Computed values

Within WC, CuSnBi [#186] (at 1 GPa) is found to have a density of states within about 0.2 eV of the Fermi energy of 0.421 states/eV per atom.
Within PBEsol, Cu7P [#225] is found to have a minimum optical phonon frequency ω_min at the Γ point (imaginary modes negative) of 48.39 cm-1.
Rb2PdHg2Cl8 [#12] (+2.25% shear strain between [010] and [001]) was studied in r2SCAN, where its minimum optical phonon frequency ω_min at the Γ point (imaginary modes negative) equals 21.08 cm-1, its mean electronic dielectric constant ε∞ equals 3.193 and its orientationally averaged refractive index in the long-wavelength limit equals 1.787.
NaBe4As3 [#123] was studied in GW (G₀W₀@HSE06), where its calculated Eg equals 0.98 eV.